Calculated properties

1. CaNi2Zn3 (space group P6/mmm), r2SCAN structure: PBEsol + Boltzmann transport with a constant mean free path (remark: the same calculation in r2SCAN missed its lab check; may not be converged; so anisotropic that a polycrystal's value can lie far from the mean) 295 K ordinary Hall coeff. (low field, B along a, − for electrons, + for holes) 1.03 ×10⁻¹⁰ m³/C, initial slope dρ_H/dB of the ordinary Hall resistivity at 295 K for B ∥ c (negative if electron-like) 0.170 ×10⁻¹⁰ m³/C, 295 K ordinary Hall coeff. (low field, avg. over directions, − for electrons, + for holes) 0.741 ×10⁻¹⁰ m³/C
2. PtSbS (space group P213), r2SCAN structure: r2SCAN + Boltzmann transport with a constant relaxation time (remark: this method missed its lab check on Hall coefficients for a constant mean free path; the mean Hall coefficient's sign depends on the scattering that is assumed) ordinary RH at 295 K (low-field limit, negative if electron-like) -9.61 ×10⁻¹⁰ m³/C
3. SrCu2Ga (space group R-3m): RPBE + Boltzmann transport with electron-phonon scattering (remark: the same calculation in r2SCAN missed its lab check on Hall coefficients for a constant mean free path; so anisotropic that a polycrystal's value can lie far from the mean; may not be converged; the functionals disagree on the Hall coefficient's sign) 295 K ordinary Hall coeff. (low field, B along a, − for electrons, + for holes) -0.223 ×10⁻¹⁰ m³/C, initial slope dρ_H/dB of the ordinary Hall resistivity at 295 K for B ∥ c (negative if electron-like) -0.267 ×10⁻¹⁰ m³/C, 295 K ordinary Hall coeff. (low field, avg. over directions, − for electrons, + for holes) -0.238 ×10⁻¹⁰ m³/C, lattice-scattering-limited Hall mobility at 295 K based on averages over directions 1.5 cm²/(V s)
4. Pd2Tl (space group Pnma), r2SCAN structure, axes b < a < c: LAK + Boltzmann transport with a constant mean free path (remark: the same calculation in r2SCAN missed its lab check; so anisotropic that a polycrystal's value can lie far from the mean) 295 K ordinary Hall coeff. (low field, B along a, − for electrons, + for holes) 1.24 ×10⁻¹⁰ m³/C, ordinary low-field Hall coefficient RH for B ∥ b at 295 K (negative for electrons) -3.06 ×10⁻¹⁰ m³/C, initial slope dρ_H/dB of the ordinary Hall resistivity at 295 K for B ∥ c (negative if electron-like) 4.42 ×10⁻¹⁰ m³/C, 295 K ordinary Hall coeff. (low field, avg. over directions, − for electrons, + for holes) 0.869 ×10⁻¹⁰ m³/C
5. Ca3Hg2 (space group P4/mbm), r2SCAN structure: HSE06 + Boltzmann transport with a constant relaxation time (remark: the same calculation in r2SCAN missed its lab check on Hall coefficients for a constant mean free path) 295 K ordinary Hall coeff. (low field, B along a, − for electrons, + for holes) -0.023 ×10⁻¹⁰ m³/C, initial slope dρ_H/dB of the ordinary Hall resistivity at 295 K for B ∥ c (negative if electron-like) 5.02 ×10⁻¹⁰ m³/C, 295 K ordinary Hall coeff. (low field, avg. over directions, − for electrons, + for holes) 1.66 ×10⁻¹⁰ m³/C
6. thiospinel copper cobalt sulfide, r2SCAN structure: HSE06 + Boltzmann transport with a constant mean free path (remark: the same calculation in r2SCAN missed its lab check) ordinary RH at 295 K (low-field limit, negative if electron-like) 6.82 ×10⁻¹⁰ m³/C
7. HfV2H4 (space group I41/a), r2SCAN structure: PBEsol + Boltzmann transport with a constant mean free path (remark: the same calculation in r2SCAN missed its lab check) 295 K ordinary Hall coeff. (low field, B along a, − for electrons, + for holes) 1.24 ×10⁻¹⁰ m³/C, initial slope dρ_H/dB of the ordinary Hall resistivity at 295 K for B ∥ c (negative if electron-like) -2.52 ×10⁻¹⁰ m³/C, 295 K ordinary Hall coeff. (low field, avg. over directions, − for electrons, + for holes) -0.015 ×10⁻¹⁰ m³/C
8. β-tantalum hemihydride (space group C222), r2SCAN structure, axes a < b < c: LAK + Boltzmann transport with a constant relaxation time (remark: the same calculation in r2SCAN missed its lab check on Hall coefficients for a constant mean free path) 295 K ordinary Hall coeff. (low field, B along a, − for electrons, + for holes) 1.32 ×10⁻¹⁰ m³/C, ordinary low-field Hall coefficient RH for B ∥ b at 295 K (negative for electrons) 0.712 ×10⁻¹⁰ m³/C, initial slope dρ_H/dB of the ordinary Hall resistivity at 295 K for B ∥ c (negative if electron-like) 0.041 ×10⁻¹⁰ m³/C, 295 K ordinary Hall coeff. (low field, avg. over directions, − for electrons, + for holes) 0.692 ×10⁻¹⁰ m³/C
9. Sr3Au2 (space group R-3), r2SCAN structure: HSE06 + Boltzmann transport with a constant mean free path (remark: the same calculation in r2SCAN missed its lab check; the mean Hall coefficient's sign depends on the scattering that is assumed) 295 K ordinary Hall coeff. (low field, B along a, − for electrons, + for holes) 3.26 ×10⁻¹⁰ m³/C, initial slope dρ_H/dB of the ordinary Hall resistivity at 295 K for B ∥ c (negative if electron-like) 7.43 ×10⁻¹⁰ m³/C, 295 K ordinary Hall coeff. (low field, avg. over directions, − for electrons, + for holes) 4.65 ×10⁻¹⁰ m³/C
10. YPdGa (space group Pnma), r2SCAN structure, axes b < a < c: r2SCAN + Boltzmann transport with a constant relaxation time (remark: this method missed its lab check on Hall coefficients for a constant mean free path) 295 K ordinary Hall coeff. (low field, B along a, − for electrons, + for holes) -1.24 ×10⁻¹⁰ m³/C, ordinary low-field Hall coefficient RH for B ∥ b at 295 K (negative for electrons) -3.34 ×10⁻¹⁰ m³/C, initial slope dρ_H/dB of the ordinary Hall resistivity at 295 K for B ∥ c (negative if electron-like) -0.568 ×10⁻¹⁰ m³/C, 295 K ordinary Hall coeff. (low field, avg. over directions, − for electrons, + for holes) -1.72 ×10⁻¹⁰ m³/C
11. Mo2RuB2 (space group Pnnm), r2SCAN structure, axes c < a < b: LAK + Boltzmann transport with a constant relaxation time (remark: the same calculation in r2SCAN missed its lab check on Hall coefficients for a constant mean free path; the mean Hall coefficient's sign depends on the scattering that is assumed; so anisotropic that a polycrystal's value can lie far from the mean) 295 K ordinary Hall coeff. (low field, B along a, − for electrons, + for holes) -2.43 ×10⁻¹⁰ m³/C, ordinary low-field Hall coefficient RH for B ∥ b at 295 K (negative for electrons) -0.222 ×10⁻¹⁰ m³/C, initial slope dρ_H/dB of the ordinary Hall resistivity at 295 K for B ∥ c (negative if electron-like) 0.391 ×10⁻¹⁰ m³/C, 295 K ordinary Hall coeff. (low field, avg. over directions, − for electrons, + for holes) -0.754 ×10⁻¹⁰ m³/C
12. Zr5Ge3 (space group P63/mcm), r2SCAN structure: PBEsol + Boltzmann transport with a constant relaxation time (remark: the same calculation in r2SCAN missed its lab check on Hall coefficients for a constant mean free path) 295 K ordinary Hall coeff. (low field, B along a, − for electrons, + for holes) -0.045 ×10⁻¹⁰ m³/C, initial slope dρ_H/dB of the ordinary Hall resistivity at 295 K for B ∥ c (negative if electron-like) 13.2 ×10⁻¹⁰ m³/C, 295 K ordinary Hall coeff. (low field, avg. over directions, − for electrons, + for holes) 4.37 ×10⁻¹⁰ m³/C